Computed values

tetragonal Nb₃Ni₂ (space group I4/mmm) by DFT (r2SCAN) => c-axis resistivity–mean free path product 17.21 10⁻¹⁶ Ω m²
tetragonal Sc₂HfIn₃ (space group P4/mmm) by DFT (r2SCAN) => c-axis resistivity–mean free path product 24.96 10⁻¹⁶ Ω m²
tetragonal ZnVGe (space group P4/nmm) by DFT (r2SCAN) => c-axis resistivity–mean free path product 25.24 10⁻¹⁶ Ω m²
trigonal MgLaNi₂Ge₂ (space group P3̄m1), at the lattice parameters of MgLaNi₂Si₂ by DFT (PBEsol) => c-axis resistivity–mean free path product 17.81 10⁻¹⁶ Ω m²
tetragonal Sc₃PdGa₂ (space group P4/mmm) by DFT (r2SCAN) => c-axis resistivity–mean free path product 26.47 10⁻¹⁶ Ω m²
rhombohedral HfNbMo₃ (space group R3m) by DFT (r2SCAN) => c-axis resistivity–mean free path product 10.79 10⁻¹⁶ Ω m²
α-ThSi2-type lanthanum digermanide by DFT (r2SCAN) => c-axis resistivity–mean free path product 15.27 10⁻¹⁶ Ω m²
Zn5Ag (space group P4/mmm) by DFT (PBEsol) => c-axis resistivity–mean free path product 8.332 10⁻¹⁶ Ω m²
tetragonal La₂NiGaC (space group P4/mmm) by DFT (r2SCAN) => c-axis resistivity–mean free path product 10.90 10⁻¹⁶ Ω m²
Ir5Pt (space group P4/mmm) by DFT (r2SCAN) => c-axis resistivity–mean free path product 5.766 10⁻¹⁶ Ω m²
trigonal Au₄CuIn (space group P3m1) by DFT (PBEsol) => c-axis resistivity–mean free path product 12.70 10⁻¹⁶ Ω m²
tetragonal Sc₂NbAlC (space group P4/mmm) by DFT (r2SCAN) => c-axis resistivity–mean free path product 12.52 10⁻¹⁶ Ω m²